[DD-r2SCAN] ZrSiO4 (space group I41/amd), vacancy of Zr, in its lowest form at each charge (remark: a doubtful state; not checked against measurements): relaxation volume for q = -4, EF at the VBM = 12.9 Å³, V_rel (q = -4, EF = CBM) = -4.3 Å³, slope of defect formation energy vs. (001) biaxial tensile strain, charge state -4, Fermi level at VBM = -161 meV/%, strain derivative of the defect formation energy under uniaxial tension along [100], charge state -4, Fermi level at the VBM = -77 meV/%
[HSEsol] sapphire (Al2O3), magnesium at the aluminum position paired with fluorine at the oxygen position, minimum-energy configuration at every charge state (remark: not checked against measurements): V_rel (q = 0) = 4.6 Å³, slope of the defect formation energy versus biaxial strain in the (001) plane (tensile positive) for charge state 0 = -122 meV/%, dE_f/dε for uniaxial stress ∥ [100] (ε > 0 in tension, q = 0, min. over orientations) = -65 meV/%, strain derivative of the defect formation energy for uniaxial stress along [100] (tensile strain positive), charge state 0, maximum over defect orientations = -21 meV/%
[r²SCAN] ZrSi2 (space group #63), native silicon interstitial (remark: another form has nearly the same energy): relaxation volume in a 216-site supercell = 15.5 Å³, d_min(defect–Si) = 2.32 Å, Bader charge of the Si defect atom = -0.29 e
[r²SCAN] TiSi2 (space group #63), aluminum at the titanium position: relaxation volume in a 216-site supercell = 2.7 Å³, d_min(defect–Si) = 2.59 Å, Bader charge of the Al defect atom = 2.09 e
[DD-r2SCAN] 3C-SiC, beryllium at the silicon position, minimum-energy configuration at every charge state (remark: not checked against measurements): relaxation volume for q = -2, EF at the VBM = -0.1 Å³, V_rel (q = -2, EF = CBM) = 0.5 Å³, slope of defect formation energy vs. (001) biaxial tensile strain, charge state -2, Fermi level at VBM = 3 meV/%, strain derivative of the defect formation energy under uniaxial tension along [110], charge state -2, Fermi level at the VBM = 2 meV/%
[DD-r2SCAN] beta-Ga2O3, tin at the gallium position, minimum-energy configuration at every charge state (remark: not checked against measurements): relaxation volume for q = +1, EF at the VBM = 6.2 Å³, V_rel (q = +1, EF = CBM) = 13.3 Å³, slope of defect formation energy vs. (001) biaxial tensile strain, charge state +1, Fermi level at VBM = -98 meV/%, strain derivative of the defect formation energy under uniaxial tension along [100], charge state +1, Fermi level at the VBM = -16 meV/%
[r²SCAN] zinc-blende GaAs (space group F-43m), vacancy of Ga, in its lowest form at each charge: relaxation volume for q = -1, EF at the VBM = -13.6 Å³, V_rel (q = -1, EF = CBM) = -31.4 Å³, minimum dE_f/dε over defect orientations for biaxial tensile strain in the (001) plane, q = -1, EF at the VBM = 43 meV/%, max. slope of formation energy vs. (001) biaxial tensile strain across orientational variants of the defect, q = -1, EF = VBM = 84 meV/%, minimum ∂E_form/∂ε over orientations, uniaxial tension along [110] with lateral relaxation, charge state -1, Fermi level at Ev = -8 meV/%, maximum strain derivative of the defect formation energy over orientations, uniaxial tension along [110], charge state -1, Fermi level at the VBM = 50 meV/%
[DD-r2SCAN] HfZrO4 (space group #7), silicon at the hafnium position paired with fluorine at the oxygen position, chemically ordered alloy, most stable configuration at every charge state (remark: not checked against measurements): relaxation volume for q = +1, EF at the VBM = 4.5 Å³, V_rel (q = +1, EF = CBM) = 6.7 Å³, slope of defect formation energy vs. (001) biaxial tensile strain, charge state +1, Fermi level at VBM = -92 meV/%, strain derivative of the defect formation energy under uniaxial tension along [100], charge state +1, Fermi level at the VBM = -80 meV/%
[r²SCAN] monoclinic ZrO2 (space group P21/c), Si on Zr's site, in its lowest form at each charge (remark: not checked against measurements): relaxation volume for q = -1, EF at the VBM = 5.6 Å³, V_rel (q = -1, EF = CBM) = 5.5 Å³
[r²SCAN] c-BAs, hydrogen in an interstitial position paired with a boron vacancy defect, minimum-energy configuration at every charge state (remark: not checked against measurements): relaxation volume for q = -1, EF at the VBM = 1.2 Å³, V_rel (q = -1, EF = CBM) = 2.3 Å³, minimum dE_f/dε over defect orientations for biaxial tensile strain in the (001) plane, q = -1, EF at the VBM = -46 meV/%, max. slope of formation energy vs. (001) biaxial tensile strain across orientational variants of the defect, q = -1, EF = VBM = 45 meV/%, minimum ∂E_form/∂ε over orientations, uniaxial tension along [110] with lateral relaxation, charge state -1, Fermi level at Ev = -23 meV/%, maximum strain derivative of the defect formation energy over orientations, uniaxial tension along [110], charge state -1, Fermi level at the VBM = 46 meV/%
[r²SCAN] CoSi2 (space group Fm-3m), interstitial Ti: relaxation volume in a 192-site supercell = 12.6 Å³, d_min(defect–Si) = 2.48 Å, Bader charge of the Ti defect atom = 1.29 e
[HSE06] A-La2O3, lanthanum vacancy defect paired with aluminum at the lanthanum position, minimum-energy configuration at every charge state (remark: an unsure charge correction; energies and stresses disagree on it; not checked against measurements): relaxation volume for q = -3, EF at the VBM = 0.4 Å³, V_rel (q = -3, EF = CBM) = -2.2 Å³
[DD-r2SCAN] GaN, hydrogen in an interstitial position paired with a nitrogen vacancy defect, minimum-energy configuration at every charge state (remark: not checked against measurements): V_rel (q = 0) = 1.7 Å³, slope of the defect formation energy versus biaxial strain in the (001) plane (tensile positive) for charge state 0 = -61 meV/%, dE_f/dε for uniaxial stress ∥ [100] (ε > 0 in tension, q = 0, min. over orientations) = -41 meV/%, strain derivative of the defect formation energy for uniaxial stress along [100] (tensile strain positive), charge state 0, maximum over defect orientations = 20 meV/%
[PBEsol] MgO (space group Fm-3m), Ga on Mg's site next to a vacancy of Mg, in the lowest form on its migration path (remark: a rival form or path lies close; not checked against measurements): relaxation volume for q = -1, EF at the VBM = 1.3 Å³, V_rel (q = -1, EF = CBM) = -8.4 Å³
[HSE06] C (space group Fd-3m), B on C's site next to Mg on C's site, in its lowest form at each charge: relaxation volume for q = +1, EF at the VBM = 10.6 Å³, V_rel (q = +1, EF = CBM) = 11.4 Å³, slope of defect formation energy vs. (001) biaxial tensile strain, charge state +1, Fermi level at VBM = -547 meV/%, strain derivative of the defect formation energy under uniaxial tension along [110], charge state +1, Fermi level at the VBM = -271 meV/%
[r²SCAN] MnP-type NiSi (space group #62), indium at the nickel position (remark: not checked against measurements): relaxation volume = 15.3 Å³, formation energy sensitivity to equibiaxial tensile strain in the (001) plane, ∂E_form/∂ε = -257 meV/%, strain coefficient of the formation energy for uniaxial stress along [100], tension positive = -47 meV/%